Simulation summary

Q: What does PET-OMat-S+D3(BJ) (machine-learned potential) give for a neutral vacancy on the Ga sublattice (V(Ga)) (site 3 of 8) in triclinic Ga8TeSe5S2 in P1, #1 (32-atom cell, chemical potentials of the pure elements)?
A: The formation energy is 2.08 eV.

Task: estimate the HSEsol result for a neutral N interstitial (N(i)) in cubic Hf3N4 (calculated in a cell of 28 atoms).
Answer: computed widest gap near the Fermi level 1.013 eV, computed gap between filled and empty levels 0.498 eV, net spin moment of the cell 1 μB and largest spin moment on one atom 0.288 μB
Experimentally, undoped Hf3N4 (cubic Th3P4 type, I-43d) has a band gap of 1.8 eV (nearly direct; spectroscopy combined with theory, soft X-ray spectroscopy).

Task: estimate the PBEsol result for a neutral vacancy on the Mg sublattice (V(Mg)) in cubic MgGa3 intermetallic in Pm-3m, #221 (supercell size: 32 atoms, chemical potential limit: Ga-rich).
Answer: formation energy 0.10 eV

Q: What does r²SCAN give for a (001) film of NbRhPt3 (about 8 Å thick ({110} on the underlying tetragonal axes), with Ti for the outermost Nb)?
A: The density of states within about 0.2 eV of the Fermi level is 0.779 states/eV per atom.

Task: estimate the r²SCAN+D3(BJ) result for an atomically thin sheet of rhombohedral SrS2O6 in R3, #146 (3-layer slab).
Answer: cleavage energy 0.13 J/m²

Task: estimate the SOGGA result for Na substituting for Li in LiO8 in P-1 (1 in 4).
Answer: density of states within about 0.4 eV of the Fermi level 0.305 states/eV per atom

Task: estimate the r²SCAN+SOC result for a (010) slab of orthorhombic MoPd5 intermetallic in Cmmm, #65 (d_slab = 17.4 Å).
Answer: density of states within about 0.2 eV of the Fermi level 0.845 states/eV per atom

Task: estimate the MS1 result for a slab model of the (100) surface of Ca2Pd2Bi intermetallic (with a thickness of about 8 Å, orientation given in the ordered crystal's own axes) (remark: doubtful).
Answer: density of states within about 0.2 eV of the Fermi level 0.366 states/eV per atom

Q: What does PBEsol give for a neutral N vacancy (next to 4 Ta) in Ta3NbC2N2 in P3m1 (32-atom cell, from the pure elements)?
A: The formation energy is 2.41 eV.

Q: What does HSE06 give for a neutral vacancy on the Pb sublattice (V(Pb)) (next to 2 S, 1 Se and 3 Te) in monoclinic Pb4SSeTe2 in P2/m, #10 (32-atom cell, chemical potentials of the pure elements) (remark: doubtful: it includes the strain energy of another functional's geometry)?
A: The formation energy is 2.57 eV.

Q: What does PBEsol give for Ba4Sn3Ge9 in Cm?
A: The formation energy is -0.41 eV per atom.

Q: What does PET-MAD-S 1.6 (machine-learned potential) give for Zr-site Nb (Nb(Zr)) in orthorhombic Zr2TiIr2In3 intermetallic in Amm2, #38 (substituted fraction x = 1/6)?
A: The substitution energy is 1.20 eV.

Q: What does BEEF-vdW give for a (010) slab of monoclinic KCNSe in P2_1/c, #14 (d_slab = 11.2 Å)?
A: The electron affinity is 2.23 eV.

Task: estimate the OFR2 result for a neutral vacancy on the Pd sublattice (V(Pd)) in cubic Ti6IrPd intermetallic in Pm-3, #200 (32-atom cell, chemical potentials of the pure elements) (remark: doubtful: it includes the strain energy of another functional's geometry).
Answer: formation energy 4.17 eV

Task: estimate the HSE06 result for Bi-site Ge (Ge(Bi)) in cubic Ba3BiO (barium bismuth oxide) in Pm-3m, #221 (substituted fraction x = 1/8) (remark: doubtful).
Answer: density of states within about 0.4 eV of the Fermi level 0.533 states/eV per atom

Task: estimate the r²SCAN result for orthorhombic YLu2Au5 intermetallic in Amm2, #38.
Answer: volume 21.4 Å³ per atom

Task: estimate the r²SCAN-L result for Mn-site Re (Re(Mn)) in orthorhombic RbMnO4 (rubidium manganese oxide) in Pnma, #62 (substituted fraction x = 1/4).
Answer: substitution energy -1.61 eV

Q: What does MGGAC give for a (100) slab of tetragonal InAl4PSb4 in I-4, #82 (d_slab = 9.6 Å)?
A: The ionization potential is 5.44 eV.

Task: estimate the PET-OMat-S (machine-learned potential) result for In3Se2S2 in C2/m.
Answer: volume 24.9 Å³ per atom

Task: estimate the PBEsol result for a (010) slab of triclinic InGa3PSb3 in P1, #1 (d_slab = 6.4 Å).
Answer: density of states within about 0.2 eV of the Fermi level 0.073 states/eV per atom

Task: estimate the r²SCAN result for Bi substituting for Sn in Ta3Sn in Pm-3n (12.5% Bi).
Answer: density of states within about 0.4 eV of the Fermi level 0.889 states/eV per atom

Task: estimate the r²SCAN+rVV10 result for S-site As (As(S)) (site 2 of 3) in a sheet of WMoS3Se (16.7% As doping) (remark: doubtful).
Answer: work function 5.67 eV

Task: estimate the optB88-vdW result for a (11-20) slab of trigonal NbTi2SiC4 in P3m1, #156 (d_slab = 8.1 Å).
Answer: density of states within about 0.2 eV of the Fermi level 0.357 states/eV per atom

Q: What does r²SCAN+D3(BJ)-ATM give for Mo-site Ta (Ta(Mo)) (site 4 of 4) in tetragonal Mo4Ge3Si5 in P4mm, #99 (substituted fraction x = 1/16)?
A: The density of states within about 0.4 eV of the Fermi level is 0.170 states/eV per atom.

Q: What does TM give for W4Ge3Si5 in Amm2?
A: The density of states within about 0.4 eV of the Fermi level is 0.173 states/eV per atom.

Q: What does r²SCAN give for a neutral In-on-Pd antisite in PdNiIn2Bi in P3m1 (30-atom cell, from the pure elements)?
A: The formation energy is 1.92 eV.

Task: estimate the r²SCAN result for triclinic Nb3VO10 (niobium vanadium oxide) in P1, #1.
Answer: mean distance from V to its 6 nearest neighbours 1.918 Å

Task: estimate the r²SCAN result for a (001) slab of monoclinic AgSbS2 in P2/c, #13 (d_slab = 10.8 Å).
Answer: electron affinity 3.98 eV

Q: What does PBEsol+DMFT give for Ca2RuH6 in Fm-3m?
A: The largest lasting moment of a d shell in the paramagnet is 0.029 μB and the largest instantaneous moment of a d shell is 1.194 μB.

Q: What does r²SCAN+rVV10 give for FeSc2SiGe in Imm2?
A: The density of states within about 0.4 eV of the Fermi level is 0.613 states/eV per atom.

Task: estimate the r²SCAN result for Pt-site Ni (Ni(Pt)) in tetragonal YPt2Pd intermetallic in P4/mmm, #123 (substituted fraction x = 1/16).
Answer: density of states within about 0.4 eV of the Fermi level 0.679 states/eV per atom

Task: estimate the r²SCAN+D3(BJ) result for Os-site Ru (Ru(Os)) in tetragonal K2OsBr6 (potassium osmium bromide) in I4/m, #87 (substituted fraction x = 1/4).
Answer: density of states within about 0.4 eV of the Fermi level 0.347 states/eV per atom, spin polarisation near the Fermi level -98.80 %, net spin moment of the cell 8 μB and largest spin moment on one atom 1.468 μB